Computed values

- Ba2 Ga1 Nb1 O6 in P4/mmm, under uniaxial strain of -1.6% in the [100] direction: hybrid DFT (HSE06) (remark: doubtful) effective mass of electrons 0.43 m₀
- skippenite (Bi2Se2Te), under biaxial strain of +3% in the (11-20) plane: HSE06+D3 effective mass of electrons 0.16 m₀
- Mn1 Sn1 Te4 Tl2 in I-42m: TPSSh calculated VBM–CBM gap 1.0 eV
- Pt3Au7 in Amm2: EAM (force field) atomic volume 16 Å3/atom
- S4 Se2 Sn2 W1 in P-6m2: rev-vdW-DF2 ΔHf -0.3 eV atom⁻¹
- Xe (xenon) in Fm-3m, initialized in the R-3m phase: PBEsol+D3 energy relative to fcc 0.00 meV/atom
- Ag6 Cu1 Sn2 in P-62m: DFT-PBEsol ΔHf 0.0 eV atom⁻¹
- Gd1 Sn3 in P4/mmm: PBEsol+U net magnetization 0.0 Bohr magnetons per atom